Computed values

## Pd on Ir's site in amorphous Ir45Ta55, mean over sites
PBEsol on r2SCAN geometries results
remark: the same calculation in r2SCAN missed its lab check; a learned potential made the glass; only 2 sites gave a value; sites were chosen for an easy hop of the host's atom
ΔQ relative to Ir self-diffusion (ΔEm − Eb, vacancy mechanism, Eb > 0 for attraction): -0.18 eV